crystal & case & theory & remark & binding energy per atom against free atoms (positive if bound) [eV] \\
\hline
6-atom niobium cluster adsorbed on the α-cristobalite SiO2(101) surface bearing 2.4 trimethylsiloxy and 2.4 OH groups per nm² & lowest-energy isomer identified, without surface reaction & rev-vdW-DF2 & the same calculation in r2SCAN+rVV10 missed its lab check; may include a change of the surface itself; an atom lies within the surface; rests on an intact structure that is metastable against reacting with the surface; the program warned about an electronic state; a cluster reacted with the surface in this method; the flat form isn't level & 4.71 \\
a 2-atom Sn cluster on Ru(0001), with a full layer of H in fcc hollows & lowest form found, unreacted with the surface & PBEsol & the same calculation in r2SCAN+rVV10 missed its lab check; the program warned about an electronic state & 3.84 \\
2-atom Sb cluster on the bare, p(2×2)-reconstructed Ge(100) surface with buckled dimers & lowest-energy isomer identified, without surface reaction & HSE06+D3(BJ)//r2SCAN+rVV10 & the same calculation in r2SCAN+rVV10 missed its lab check & 3.33 \\